Calculated properties

Compound & Space group & Functional & Largest ω_LO among the polar modes [cm⁻¹] \\
\hline
AuP2O6 & C2/c & r2SCAN and HSE06 & 1310 \\
NbCuO3 & P21/c & r2SCAN & 776 \\
NiBiO3 & P-1 & r2SCAN+U and PBEsol+U & 576 \\
ScGdO3 & P63/mmc & r2SCAN and HSE06 & 706 \\
La2AgGaS5 & Cmc21 & r2SCAN & 375 \\
PdMnBi2O6 & R3 & r2SCAN+U and HSE06 & 571 \\
RuOF3 & P212121 & r2SCAN and HSE06 & 875 \\
WPdBaO6 & P312 & r2SCAN & 687 \\
Ba5CrN5 & C2/m & r2SCAN and r2SCAN+rVV10 & 842 \\
ordered Ba1.5Sr0.5Si & Pmc21 & r2SCAN & 231 \\
TaTiO4 & Cmmm & PBEsol+U & 800 \\
K4UO2(PO4)2 & P42/nmc & r2SCAN & 1140 \\